Q: What does LDA give for Al$_3$As$_2$Sb (P3m1) (remark: doubtful)?
A: The electron band mass is 0.34 m₀.

When Si3N4 (amorphous) is measured, the electron mass is 0.5 m_e (film, approximate value).
Q: What does PBEsol give for α-Si3N4 (P31c)?
A: The electron band mass is 0.69 m₀.

Q: What does PBE give for Zn$_3$O$_2$S (Imm2) (at 6 GPa)?
A: The electron band mass is 0.14 m₀.

Q: What does LDA give for Sr$_2$ZrHfO$_6$ (I4/m)?
A: The electron band mass is 0.67 m₀.

Task: estimate the RPBE result for HfSi5N8 (I-4) (remark: doubtful).
Answer: electron band mass 0.83 m₀

Q: What does PBEsol give for MgInGaO4 (Imma)?
A: The electron band mass is 0.26 m₀.

Q: What does PBEsol give for BaMoS$_4$ (I4$_1$/a) (-2% uniaxial strain along [001]) (remark: doubtful: the result may have an error that comes from the set-up or the analysis)?
A: The electron band mass is 1.13 m₀.

Q: What does r²SCAN+rVV10 give for paraelectric antimony sulphoiodide (+2.4% uniaxial strain along [010], other dimensions held)?
A: The electron band mass is 0.37 m₀.

Q: What does LAK give for KCuZrS$_3$ (Cmcm) (remark: doubtful)?
A: The electron band mass is 0.88 m₀.

Task: estimate the LDA result for Mg$_2$CdSnO$_4$ (Pm) (at 2 GPa).
Answer: electron band mass 0.65 m₀

Task: estimate the LDA result for Cu$_4$WO$_4$ (I4/mmm) (remark: doubtful: the gap is so narrow that the bands may be inverted).
Answer: electron band mass 2.25 m₀

Q: What does r2SCAN give for InAlN$_2$ (R3m) (on the lattice of InGaN2)?
A: The electron band mass is 0.15 m₀.